DFT results

The (11-20) surface of hexagonal Sr<sub>4</sub>OCl<sub>6</sub> (strontium oxychloride) (P6<sub>3</sub>mc, No. 186) (Cl (out of SrCl<sub>2</sub>) termination above SrCl (out of SrCl<sub>2</sub>) and Sr<sub>2</sub>OCl<sub>2</sub>, from the bulk band edges) was studied in r2SCAN+rVV10, where its electron affinity equals 1.4 eV.
orthorhombic B1 K1 Li2 O3 (011) (Pnma, No. 62) (K termination above Li and O, from the bulk band edges) was studied in r2SCAN meta-GGA, where its electron affinity equals -2.1 eV.
monoclinic Ba2 Ge1 P2 (010) (P2<sub>1</sub>/c, No. 14) (Ba termination above Ba and 2 P, from the bulk band edges) was studied in HSE06 hybrid DFT, where its electron affinity equals 1.7 eV.
monoclinic K<sub>4</sub>Mo<sub>2</sub>O<sub>6</sub>S<sub>2</sub>·3H<sub>2</sub>O (001) (C2/c, No. 15) (OH termination above K, from the bulk band edges) was studied in HSE06 hybrid DFT, where its electron affinity equals 2.3 eV.
The (011) surface of CuSO4 (Pnma) (ending in half a plane of CuO2 over O, from the bulk band edges) was studied in r2SCAN meta-GGA, where its electron affinity equals 6.5 eV.
The (010) surface of jeppeite (potassium hexatitanate) (C2/m, No. 12) (K<sub>2</sub>Ti<sub>6</sub>O<sub>13</sub> termination above K<sub>2</sub>Ti<sub>6</sub>O<sub>13</sub>, from the bulk band edges) was studied in r2SCAN meta-GGA, where its electron affinity equals 3.2 eV.
orthorhombic Ag1 Hf1 S4 Y1 (001) (Imma, No. 74) (Ag termination above 2 S, from the bulk band edges) was studied in HSE06 hybrid DFT, where its electron affinity equals 4.2 eV.
δ-yttrium sesquisulfide (001) (YS termination above S, from the bulk band edges) was studied in HSE06 hybrid DFT, where its electron affinity equals 3.3 eV.
Within HSE06 hybrid DFT, the (001) surface of monoclinic Rb<sub>2</sub>WO<sub>4</sub> (rubidium tungstate) (C2/m, No. 12) (2 O termination above W, from the bulk band edges) is found to have an electron affinity of 1.8 eV.
Within r2SCAN meta-GGA, the (001) surface of orthorhombic IrF<sub>4</sub> (iridium tetrafluoride) (Fdd2, No. 43) (IrF<sub>2</sub> termination above 2 F, from the bulk band edges) is found to have an electron affinity of 6.5 eV.
triclinic I10 La6 Os1 (011) (P-1, No. 2) (I termination above I (out of LaI), I, La (out of LaI), La and La, from the bulk band edges) was studied in HSE06 hybrid DFT, where its electron affinity equals 3.6 eV.
Within HSE06 hybrid DFT, orthorhombic Mo1 O4 Ta1 (010) (Cmmm, No. 65) (O termination above TaMoO<sub>2</sub>, from the bulk band edges) is found to have an electron affinity of 4.0 eV.
Within r2SCAN meta-GGA, tetragonal Rh5 Sb5 Ta4 (312) (I-4, No. 82) (Ta<sub>2</sub>RhSb<sub>3</sub> (out of Ta<sub>4</sub>Rh<sub>3</sub>Sb<sub>4</sub>) termination above Rh (out of RhSb) and Rh, from the bulk band edges) is found to have an electron affinity of 3.8 eV.
Within HSE06 hybrid DFT, orthorhombic As1 O6 Sr3 (010) (Cmc2<sub>1</sub>, No. 36) (2 O termination above O, As and 2 Sr, from the bulk band edges) is found to have an electron affinity of 3.9 eV.
the BaSrMnWO6 (100) surface (F-43m) (outermost layer MnWO4, subsurface O, from the bulk band edges) was studied in HSE06 hybrid DFT, where its electron affinity equals 2.7 eV.
orthorhombic NH<sub>4</sub>NaSO<sub>4</sub>·2H<sub>2</sub>O (001) (P2<sub>1</sub>2<sub>1</sub>2<sub>1</sub>, No. 19) (Na termination above O, from the bulk band edges) was studied in HSE06 hybrid DFT, where its electron affinity equals 0.5 eV.
Within HSE06 hybrid DFT, monoclinic As1 S2 (21-2) (P2<sub>1</sub>, No. 4) (2 S termination above half a layer of As4S6, S, AsS (out of As1 S2) and AsS, from the bulk band edges) is found to have an electron affinity of 4.0 eV.
The (010) surface of Ag2SnTeS2 (Imm2) (ending in Ag over S, from the bulk band edges) was studied in r2SCAN+rVV10, where its electron affinity equals 5.0 eV.
rhombohedral B9 Mg1 N1 (10-11) (R-3m, No. 166) (3 B termination above B, from the bulk band edges) was studied in HSE06 hybrid DFT, where its electron affinity equals 3.1 eV.
trigonal Bi1 Ge1 Te3 (11-26) (P-31m, No. 162) (1.5 Te (out of Bi1 Ge1 Te3) termination above Ge0.5Te1.5 (out of Bi1 Ge1 Te3), BiGe0.5Te1.5 (out of Bi1 Ge1 Te3), BiGeTe1.5 (out of Bi1 Ge1 Te3) and Bi1 Ge1 Te3, from the bulk band edges) was studied in r2SCAN+rVV10, where its electron affinity equals 4.6 eV.
The (100) surface of InF2 (C2/c) (ending in half a plane of In over F, from the bulk band edges) was studied in HSE06 hybrid DFT, where its electron affinity equals 3.3 eV.
Within r2SCAN meta-GGA, orthorhombic ordered Sr<sub>0.75</sub>Ca<sub>0.25</sub>O (010) (Cmmm, No. 65) (SrCaO<sub>2</sub> termination above Sr<sub>2</sub>O<sub>2</sub>, from the bulk band edges) is found to have an electron affinity of 0.5 eV.
Within HSE06 hybrid DFT, trigonal Ag1 S2 Sc1 (10-11) (P-3m1, No. 164) (half a layer of Ag termination above S, from the bulk band edges) is found to have an electron affinity of 4.1 eV.
Within r2SCAN meta-GGA, the (010) surface of triclinic NaLiCO<sub>3</sub> (lithium sodium carbonate) (P1, No. 1) (Li termination above Li and O, from the bulk band edges) is found to have an electron affinity of 0.0 eV.
Within r2SCAN meta-GGA, the (10-1) surface of monoclinic LaYS<sub>3</sub> (lanthanum yttrium sulfide) (P2<sub>1</sub>/m, No. 11) (S (out of LaS) termination above S, Y, La (out of LaS) and S, from the bulk band edges) is found to have an electron affinity of 5.0 eV.
Within r2SCAN meta-GGA, the (100) surface of ThNiSn (F-43m) (ending in half a plane of Ni over ThSn, from the bulk band edges) is found to have an electron affinity of 3.6 eV.
monoclinic Cd1 Cu2 Ge1 Se3 Te1 (20-1) (Cm, No. 8) (Se termination above 2 Cu, from the bulk band edges) was studied in r2SCAN+rVV10, where its electron affinity equals 5.3 eV.
monoclinic C<sub>4</sub>H<sub>12</sub>N<sub>2</sub>O<sub>10</sub>P<sub>2</sub>V<sub>2</sub> (001) (P2<sub>1</sub>/c, No. 14) (half a layer of H termination above 2 H and VO, from the bulk band edges) was studied in r2SCAN+U+rVV10, where its electron affinity equals 2.8 eV.
Within r2SCAN+rVV10, orthorhombic Ba3 O7 Sn2 (010) (Cmmm, No. 65) (O termination above Ba, from the bulk band edges) is found to have an electron affinity of 1.2 eV.
Within r2SCAN+rVV10, triclinic C<sub>26</sub>H<sub>20</sub>N<sub>4</sub>O<sub>18</sub>Tb<sub>2</sub> (001) (P-1, No. 2) (O (out of HO) termination above HN (out of H<sub>2</sub>N), H (out of H<sub>2</sub>N), C, C, H (out of HO) and C, from the bulk band edges) (remark: 4f levels left out) is found to have an electron affinity of 3.6 eV.
The (011) surface of orthorhombic LaYO<sub>3</sub> (lanthanum yttrium oxide) (Ibca, No. 73) (LaO termination above O, from the bulk band edges) was studied in r2SCAN meta-GGA, where its electron affinity equals 0.4 eV.
Within r2SCAN meta-GGA, the (10-10) surface of trigonal ZnS (zinc(II) sulfide) (P3m1, No. 156) (Zn<sub>3</sub>S<sub>3</sub> termination above Zn<sub>3</sub>S<sub>3</sub>, from the bulk band edges) is found to have an electron affinity of 3.8 eV. As measured, ZnS (phase not stated) has an electron affinity of 3.9 eV (300 K).